Calculated properties

When A15 Ti3Hg is calculated with DFT (PBEsol), the E_f is -0.19 eV atom⁻¹.
When tantalum platinum sulfide (TaPtS4) in No. 10 is calculated with PET-MAD-S 1.6 (machine-learned potential) (remark: doubtful: it includes the strain energy of another functional's geometry), the E_f is -0.76 eV atom⁻¹.
We ran rVV10 on WVS2Te2 in No. 156 and found that its E_f is -0.48 eV atom⁻¹.
When cobalt platinum silicide (CoPtSi2) in No. 6 is calculated with DFT (PBEsol), the E_f is -0.72 eV atom⁻¹.
We ran AM05 on strontium gallium niobium oxide (Sr2GaNbO6) in No. 123 (remark: doubtful: it includes the strain energy of another functional's geometry) and found that its E_f is -2.85 eV atom⁻¹.
When FeTe in P63/mmc is calculated with LAK, the E_f is 0.22 eV atom⁻¹.
We ran DFT (PBE) on Dy6Fe7Ga8Al8 in I4/mmm and found that its E_f is -0.35 eV atom⁻¹.
When Mn4Te3Se in Pm-3m is calculated with DFT (PBEsol) (remark: not the ground state; doubtful), the E_f is 0.05 eV atom⁻¹.